DFT results

1. orthorhombic CuAsTe3 (space group No. 36), (1 1 0)-oriented surface, 12.4 Å thick layer: r2SCAN computed electronic band gap 0.24 eV
2. Ca3Ga4Si2, (110) thin film, ≈8-Å-thick layer with the outermost Ca substituted by Sr, indices in the ordered crystal's lattice basis: HSE06 computed electronic band gap 0.00 eV
3. rhombohedral Ru2PtNiAl4 (space group No. 166), (11-20)-oriented surface, 6.3 Å thick layer: HSE06 computed electronic band gap 0.00 eV
4. TaPt2Ni (space group Pmmn), (100) surface, 11.0 Å film: HSE06 computed electronic band gap 0.00 eV